With RPBE//r2SCAN+rVV10, we obtain for the reaction Zr(PMe3)* + 4 F* → Zr vacancy + ZrF4(PMe3)(g) at a top Zr atom (originally bonded to already come out onto the surface, 6.4 Å from its site, and has 6 F) on fluorinated monoclinic ZrO$_2$($\bar{1}$11) surface at a F coverage of 18.0 nm⁻² (for a reconstructed variant of the surface, lateral cell area 1.33 nm²) (remark: not checked against measurements; a state may be metastable; the surface has many rebuilt forms, and lower ones may exist; the surface is metastable, as it has a lower form) a desorption energy of the etch product of 0.06 eV.
With ωB97X-D3(BJ), we obtain for gaseous SnCpCl3 (name: trichloro(cyclopentadienyl)tin) a zero-point energy of 2.390 eV.
With PBEsol (partly with r2SCAN force constants) + T-matrix and Boltzmann transport, we obtain for the H$_\text{P}$ defect in zinc-blende InP (neutral, H relaxed off-center, resembling a vacancy-interstitial pair) (remark: the same calculation in r2SCAN missed its lab check) a lattice thermal conductivity at 300 K (1e17 defects/cm³) of 50.5 W/(m K), a lattice thermal conductivity at 300 K (1e18 defects/cm³) of 46.3 W/(m K), a lattice thermal conductivity at 300 K (1e19 defects/cm³) of 31.7 W/(m K), a lattice thermal conductivity at 300 K (1e20 defects/cm³) of 15.1 W/(m K) and a lattice thermal conductivity at 300 K (1e21 defects/cm³) of 6.21 W/(m K).
With r²SCAN, we obtain for the 24 Ga atoms in a-InGaZnO$_4$ model prepared by cooling at 3 K/ps (quenched, defect-free, sample ID 4) (remark: such values missed their lab check; a learned potential made the glass) a mean size of the quadrupole coupling C_Q of ⁷¹Ga (over all) of 16.2 MHz, a mean size of the quadrupole coupling C_Q of ⁷¹Ga (over the 17 bonded to 4 O) of 16.9 MHz and a mean size of the quadrupole coupling C_Q of ⁷¹Ga (over the 7 bonded to 5 O) of 14.4 MHz.
With PBEsol (partly with r2SCAN force constants) + T-matrix and Boltzmann transport, we obtain for the C$_\text{O}$ defect in corundum (Al$_2$O$_3$) (-2 charge state, 1 × 10²⁰ defects per cm³, excluding scattering by free carriers, isotropic average) (remark: the same calculation in r2SCAN missed its lab check on dopants that give free carriers; the defect's scattering is probably a little low; the change in the bonds probably reaches beyond the atoms calculated) a lattice thermal conductivity at 300 K (free paths limited by boundaries to 20 nm) of 10.9 W/(m K), a lattice thermal conductivity at 300 K (free paths limited by boundaries to 100 nm) of 17.9 W/(m K) and a lattice thermal conductivity at 300 K (free paths limited by boundaries to 1000 nm) of 26.5 W/(m K).
With PBE0-D3(BJ), we obtain for the gas-phase reaction MoCl3 → MoCl2 + Cl a reaction enthalpy at 298 K of 385.0 kJ/mol and a reaction entropy at 298 K and 1 bar of 135 J/(mol K).
With r2SCAN+rVV10, we obtain for the reaction HfCp(NMe2)3 → C11H22HfN3* + H* (by C-H scission; HfCp(NMe2)3 = (cyclopentadienyl)tris(dimethylamido)hafnium) at a full inhibitor layer of ethanol (bound by EtOH → C2H5O* + ½ H2; 5.7 per nm²) on bare (0001) face of ruthenium (surface cell area 1.57 nm²) (remark: not checked against measurements; a product has no bond to the surface, and might desorb; the inhibitors move aside, over an unknown barrier) a reaction energy (from the separated reactants to the adsorbed products) of 0.83 eV.
With transition-state theory on rev-vdW-DF2//r2SCAN+rVV10, we obtain for bis(ethylbenzene)molybdenum adsorbed on a full inhibitor layer of trimethoxy(propyl)silane (bound by Si(nPr)(OMe)3 → SiC5H13O2* + CH2O* + ½ H2; 2.0 per nm²) on bare (110) face of molybdenum (1.54 nm² supercell, gas pressure 10 Pa) (remark: not checked against measurements; with estimated vibrations) a log10 of the equilibrium fractional coverage by the intact molecule, ignoring reactions (250 °C) of -8.3.